DFT (r2SCAN) run on hexagonal DyCuGe (#186) finished: plasma frequency = 2.2 eV, rms Fermi velocity = 0.47 ×10⁶ m/s, total density of states at EF (spin up + spin down) = 0.15 per eV per atom, electron–phonon coupling constant λ = 0.14, transport e-ph coupling strength (λtr) = 0.15, phonon energy at which the cumulative transport electron-phonon coupling reaches half its total = 15 meV
HSE06+SOC run on orthorhombic Ca2BiIrO8 (#65) (remark: The electrons are so heavy that they may hop rather than move in bands, which the calculation assumes) finished: intrinsic electron or hole concentration at 600 K = 6e+15 cm^-3, intrinsic electron or hole concentration at 900 K = 5.7e+17 cm^-3